Computed values

Compound & Symmetry & Case & Functional & Remark & Result \\
\hline
HfSnS$_{4}$ & P$\bar{3}$m1 & uniaxially strained by +1% along [11$\bar{2}$0], zero transverse strain & PET-OMat-S+D3(BJ) (machine-learned potential) & - & strain energy 1.002 meV per atom; uniaxial tensile stress (negative in compression) 1.413 GPa \\
ordered CuIn$_{0.5}$Ga$_{0.5}$O$_{2}$ & P$\bar{3}$m1 & +2.4% biaxial strain parallel to (10$\bar{1}$0) & DFT-PBE & - & strain energy 11.95 meV per atom; avg. in-plane stress (+ = tension) 6.073 GPa \\
Pb$_{3}$ZrSn$_{2}$O$_{9}$ & Pmm2 & (001) plane strained biaxially by +1%, remaining dimensions unchanged & DFT-r2SCAN & - & strain energy 2.974 meV per atom; avg. in-plane stress (+ = tension) 3.303 GPa \\
GaB$_{2}$P$_{3}$ & Cmc2$_{1}$ & -1.2% biaxial strain parallel to (100) & CHGNet 0.3.0 (machine-learned potential) & - & strain energy 2.011 meV per atom; avg. in-plane stress (+ = tension) -2.039 GPa \\
GeCrTe3 & - & sheet, +1.6% biaxial strain in its plane & MACE-MPA-0+D3(BJ) (machine-learned potential) & - & strain energy 4.523 meV per atom; average in-plane stress (tensile positive) 1.077 N/m \\
Mg$_{2}$TiSiO$_{6}$ & R3 & -1.2% axial strain in the [0001] direction & DFT-PBEsol & - & strain energy 1.242 meV per atom; uniaxial tensile stress (negative in compression) -3.167 GPa \\
Cd2HgTe3 & P3m1 & +1.5% shear strain between [1-100] and [11-20] & DFT-r2SCAN & - & strain energy 0.417 meV per atom; shear stress component 0.242 GPa \\
Ag5Zn8 & I-43m & +3% uniaxial strain along [111], other dimensions held & CHGNet 0.3.0 (machine-learned potential) & - & strain energy 3.818 meV per atom; uniaxial tensile stress (negative in compression) 2.309 GPa \\
SnGeO4 & P21/c & +2% biaxial strain in the (001) plane & rigid-ion Morse (force field) & - & strain energy 11.58 meV per atom; avg. in-plane stress (+ = tension) 8.404 GPa \\
TiTaW2Co12 & Amm2 & +1.5% biaxial strain in the (001) plane, other dimensions held & DFT-PBEsol & doubtful & strain energy 10.05 meV per atom \\
Zn2GeSiN4 & P21 & +4.5% biaxial strain in the (100) plane & PET-OMat-S (machine-learned potential) & - & strain energy 47.95 meV per atom; avg. in-plane stress (+ = tension) 14.28 GPa \\
InGa$_{2}$P$_{2}$As & Imm2 & -1.2% axial strain in the [100] direction & GFN1-xTB (tight binding) & - & strain energy 0.963 meV per atom; uniaxial tensile stress (negative in compression) -1.096 GPa \\
WSeTe & P-6m2 & +2% biaxial strain in the (0001) plane & PET-OMat-S+D3(BJ) (machine-learned potential) & - & strain energy 10.43 meV per atom; avg. in-plane stress (+ = tension) 3.640 GPa \\
ordered Cd$_{0.5}$Zn$_{0.5}$Te & P$\bar{4}$m2 & -2.4% biaxial strain parallel to (110) & bond-order (force field) & - & strain energy 7.963 meV per atom; avg. in-plane stress (+ = tension) -1.762 GPa \\
ZrBeSi & P63/mmc & -3% biaxial strain in the (11-20) plane & SCAN & - & strain energy 29.41 meV per atom; avg. in-plane stress (+ = tension) -11.48 GPa \\
AgCuAl & P3m1 & -2.4% axial strain in the [0001] direction & EAM (force field) & - & strain energy 3.998 meV per atom; uniaxial tensile stress (negative in compression) -3.419 GPa \\
ordered In$_{0.5}$Ga$_{0.5}$As$_{0.5}$Sb$_{0.5}$ & Pmm2 & -1.5% biaxial strain parallel to (001) & LAK & - & strain energy 3.829 meV per atom; avg. in-plane stress (+ = tension) -1.377 GPa \\
Ni$_{2}$AgSn & Fm$\bar{3}$m & (110) plane strained biaxially by +3.6%, remaining dimensions unchanged & PET-OMat-S (machine-learned potential) & - & strain energy 30.93 meV per atom; avg. in-plane stress (+ = tension) 8.371 GPa \\
VPd$_{3}$Ni$_{2}$SiGe$_{2}$ & Pm & -2.4% biaxial strain parallel to (001) & SevenNet-0 (machine-learned potential) & doubtful: it relaxed to a cell whose proportions differ from the given one's by over 8% & strain energy 7.827 meV per atom; avg. in-plane stress (+ = tension) -3.878 GPa \\
LuSi$_{2}$NbO$_{8}$ & I$\bar{4}$m2 & +1.5% biaxial strain parallel to (001) & SevenNet-l3i5+D3(BJ) (machine-learned potential) & - & strain energy 5.785 meV per atom; avg. in-plane stress (+ = tension) 5.465 GPa \\
ordered InP$_{0.75}$As$_{0.25}$ & Amm2 & -2% axial strain in the [001] direction & DFT-PBEsol & - & strain energy 1.742 meV per atom; uniaxial tensile stress (negative in compression) -1.037 GPa \\
Pb$_{3}$SnTi$_{2}$O$_{9}$ & P4mm & (001) plane strained biaxially by -1.5%, remaining dimensions unchanged & DFT-PBEsol & - & strain energy 7.445 meV per atom; avg. in-plane stress (+ = tension) -5.924 GPa \\
ScGe$_{2}$SbTe$_{5}$ & P3m1 & +1.6% axial strain in the [1$\bar{1}$00] direction & rev-vdW-DF2 & - & strain energy 1.288 meV per atom; uniaxial tensile stress (negative in compression) 0.858 GPa \\
CoPd & R$\bar{3}$m & uniaxially strained by -1.5% along [0001], zero transverse strain & MACE-MPA-0 (machine-learned potential) & - & strain energy 3.462 meV per atom; uniaxial tensile stress (negative in compression) -5.600 GPa \\